Simulation summary

Q: What does DFT-r2SCAN give for the substitutional-interstitial Si-B pair (Si on the Cu site) in Cu (space group Fm-3m, cubic) (4.05 Å pair in a 108-site cell, 1 host atom common to both first shells, B–Cu coordination number 6)?
A: The change in the relaxation volume on pairing is -0.3 Å³, the largest displacement of a host atom is 0.17 Å, the Bader charge of Si is 0.11 e, the shortest Si-Cu distance is 2.45 Å, the displacement of Si off the lattice site is 0.05 Å and the Bader charge of B is -0.26 e.